With HSE06 on r2SCAN geometries, we obtain for a Zn atom (bonded to 4 O at 1.91 to 2.23 Å) in amorphous In-Ga-Zn oxide (In:Ga:Zn = 1:1:2) (defect-free, quenched sample 1) (remark: such values missed their lab check; a learned potential made the glass) a quadrupole coupling C_Q of ⁶⁷Zn of 31.9 MHz.
Calculations on gaseous Ga(C6H15N)Cl3 (C6H15N has SMILES CCN(CC)CC) (from the crystal with space group Pna21, 4 formula units per primitive cell, hypothetical packing copied from the Al analogue, an ordered model of a disordered crystal) with rev-vdW-DF2 yield a dipole moment of 7.26 D, a mean Ga-Cl bond length of 2.176 Å and a mean Ga-N bond length of 2.099 Å.
With HSE06+rVV10 on r2SCAN+rVV10 geometries, we obtain for one nickel atom on an unsupported 1T-PtS<sub>2</sub> monolayer with two sulfur vacancies, one on each side, at the closest possible distance (remark: not checked against measurements; the empty opening is metastable; assumes that the spin changes freely; leaving the opening costs more) a barrier to pass through the sheet from where it lands of 0.67 eV.
Calculations on C substituting for Sb in GaSb (gallium antimonide) (defect charge -1, concentration 1e20 cm⁻³, carrier-phonon scattering not included) with r2SCAN + T-matrix and Boltzmann transport (remark: this method missed its lab check on dopants that give free carriers) yield a mean phonon-defect scattering rate from the mass change alone (0.5 THz) of 0.043 ns⁻¹, a mean phonon-defect scattering rate from the mass change alone (1 THz) of 0.73 ns⁻¹, a mean phonon-defect scattering rate from the mass change alone (1.5 THz) of 6.4 ns⁻¹, a mean phonon-defect scattering rate from the mass change alone (2 THz) of 30 ns⁻¹ and a mean phonon-defect scattering rate from the mass change alone (3 THz) of 22 ns⁻¹.